At the PBEsol level, Ba2AuO2F (R-3m) shows an average volume per atom of 21.9 Å^3/atom. According to HISS, a (010) slab of In2Ga3N3As2 (Cm) (5.4 Å slab) (remark: doubtful: it includes the strain energy of another functional's geometry) has a γ_surf of 0.80 J m-2. According to LDA, a (010) slab of Cs2SnZn2Te4 (C2/m) (9.0 Å slab) has a CBM depth below vacuum of 3.14 eV. At the LDA level, a (001) slab of trirutile-type MgBi2O6 (19.6 Å slab) shows a CBM depth below vacuum of 6.76 eV. At the LDA level, Hf5Pd (P2/m) shows a mean density of states in a window of roughly ±0.4 eV centred on EF of 1.213 states/eV per atom. According to PBEsol, a (11-20) slab of TaFeGe (P6_3mc) (4.1 Å slab) has a mean density of states in a window of roughly ±0.2 eV centred on EF of 0.848 states/eV per atom, a spin polarization near the Fermi level of -26.78 % and a max. atomic spin moment ms of 0.968 μ_B. According to rVV10, the neutral Zr self-interstitial (Zr(i)) in Hf4ZrS2Se8 (P3m1) (45-atom supercell) (remark: doubtful) has a total magnetic moment per cell of 0.150 μ_B and a max. atomic spin moment ms of 0.017 μ_B. According to PBEsol, a substitutional Mo impurity at the vanadium site (Mo(V)) (next to 8 V) in V7Co (Im-3m) (1 in every 28 substituted) has a mean density of states in a window of roughly ±0.4 eV centred on EF of 1.237 states/eV per atom. According to N12-SX, a substitutional Se impurity at the Te site (Se(Te)) (site 2 of 3) in Ba4SrTe5 (R-3m) (1 in every 20 substituted) has a calculated largest eigenvalue gap in the neighborhood of the Fermi level of 2.381 eV and a calculated gap between the highest occupied and lowest unoccupied levels of 2.381 eV. According to mBEEF, a (010) slab of LaPdCuSn2 (P2_1/m) (8.9 Å slab) has a work function Φ of 4.16 eV. According to r²SCAN+rVV10, the (111) surface of L12 TiIr3 (Pm-3m) (11.1 Å film) has a γ_surf of 3.13 J m-2. At the PET-OMat-S (machine-learned potential) level, Sc4PAsBi2 (Imma) shows an average volume per atom of 23.4 Å^3/atom. According to r²SCAN, a substitutional As impurity at the S site (As(S)) in K2Li2SSe (P4mm) (1 in every 4 substituted) has a substitution energy E_sub of 3.12 eV. At the r²SCAN level, a (110) slab of Sc5Ag4In (P4/mmm) (4.8 Å slab) shows a γ_surf of 1.20 J m-2. According to PBEsol, a (11-20)-oriented film of BaAuSn (thickness ≈ 12 Å, Pb substituted for the outermost Sn) has a work function Φ of 3.54 eV. At the HSE06 level, CaPd2Au4 (I4/mmm) shows an incompressibility of 115 GPa. According to PET-OMat-S (machine-learned potential), a substitutional Ti impurity at the Hf site (Ti(Hf)) in HfZrSn (P31m) (1 in every 9 substituted) has a substitution energy E_sub of -0.08 eV. According to AM05, the (11-20) surface of LaYAsSb (R3m) (10.8 Å film) has a work function Φ of 3.34 eV. According to HSE06, the (100) surface of Sr2Pd2Ga (Immm) (8.6 Å film) has a calculated electronic band gap of 0.00 eV. According to HISS, MnPt5P (P4/mmm) has a calculated electronic band gap of 0.00 eV. According to HSEsol, LiPrGe (P-62m) has a max. atomic spin moment ms of 2.001 μ_B. According to WC, a substitutional C impurity at the O site (C(O)) (3-fold site) in monoclinic BaBiO3 (C2/m) (doped with 16.7% carbon) has a mean density of states in a window of roughly ±0.4 eV centred on EF of 0.374 states/eV per atom. According to HSE06, the (100) surface of Sr3As2 (Immm) (11.4 Å film) has a work function Φ of 3.24 eV. At the LDA level, a substitutional O impurity at the F site (O(F)) (site 1 of 3) in Cs3YF6 (P-1) (1 in every 18 substituted) shows a total magnetic moment per cell of 1 μ_B and a max. atomic spin moment ms of 0.927 μ_B. At the LDA level, NiBi2O6 (Pnnm) shows a mean density of states in a window of roughly ±0.4 eV centred on EF of 0.303 states/eV per atom. At the PBEsol level, a (110) slab of ZrSnTe4 (Imma) (14.0 Å slab) shows a calculated electronic band gap of 0.00 eV. According to PBEsol, the (010) surface of Y3GaSe2 (Immm) (14.4 Å film) has a work function Φ of 3.48 eV. At the v2-sregTM level, a (101) slab of Nb2Cu (I4/mcm) (7.6 Å slab) shows a work function Φ of 4.25 eV. At the PET-OMAD-S (machine-learned potential) level, BaCaZn (P4/nmm) shows an average volume per atom of 34.1 Å^3/atom. At the LDA level, MnSbTe (P3m1) shows a magnetic moment per atom of 0.89 μ_B/atom. At the PET-OMAD-S+D3(BJ) (machine-learned potential) level, Ag2HgGeTe4 (I-42m) shows an incompressibility of 51 GPa. At the MACE-MPA-0 (machine-learned potential) level, Nb4Ru5Zn (P4/mmm) shows a lowest Γ-point phonon frequency excluding acoustic modes (imaginary reported as negative) of 50.92 cm^-1.